Formula, System, Method, Remark, Forward H/D kinetic isotope effect at 125 °C, Forward H/D kinetic isotope effect at 400 °C, "Ratio of reverse rate constants for H and D, kr(H)/kr(D), at 125 °C", "Ratio of reverse rate constants for H and D, kr(H)/kr(D), at 400 °C"
near-interface C dangling bond with three Si neighbours in SiO₂ on the polar 4H-SiC surfaces, "0.8 Å into the 4H-SiC from interface 2, the C face, (000-1), of 4H-SiC against SiO2, total charge 0, reaction: C-H + H2O → C-OH + H2", r2SCAN + harmonic transition-state theory, "one path at one site in one model; a lower spin state wasn't relaxed; only H's modes are counted, with one too many at the saddle; no tunnelling; not checked against measurements", 2.6, 1.7, 0.6, 0.9